First-principles data

crystal; space group; theory; net spin moment [μ_B/atom]
monoclinic BaCaFeF₇; P2₁/c; r2SCAN+U; 0.00
monoclinic Cs₂PaSe₃; C2/m; r2SCAN+rVV10; 0.00
monoclinic LiSrAmTeO₆; Pc; r²SCAN; 0.60
tetragonal CaV₄O₉; P4/n; r2SCAN+U; 0.00
trigonal Ta₂VO₆; P-31m; r2SCAN+U; 0.00
tetragonal Hf₂PdAg₃; P4mm; r²SCAN; 0.00
LaFe12B6; R-3m; r²SCAN; 1.36
orthorhombic Sc₆Fe; Pnma; r²SCAN; 0.00
tetragonal Zr₆TiNb; I4/mmm; r²SCAN; 0.00
Ba2LaCu2TaO8; P4/mmm; r²SCAN; 0.00
trigonal Rb₃RuO₅; P3₁21; r²SCAN; 0.04
monoclinic TlCuF₅; C2/c; r²SCAN; 0.00
cubic Ni₅PtSe₈; F-43m; r²SCAN; 0.05
Pb2Cu(BO3)2; P21/c; r2SCAN+U; 0.09
Ce2ONCl; P3m1; r²SCAN; 0.00
tetragonal Ti₂CuSn; P4/mmm; r²SCAN; 0.00